First-principles data

NbNi4Ga in C2/m (-2% biaxial strain in the (010) plane) was studied in r²SCAN (remark: without LO-TO splitting), where its highest zone-center phonon frequency equals 322 cm-1. Within r²SCAN, tetragonal KZn4P2As in P4/mmm, #123 (in the RbZn4P2As lattice) (remark: without LO-TO splitting) is found to have a highest zone-center phonon frequency of 309 cm-1.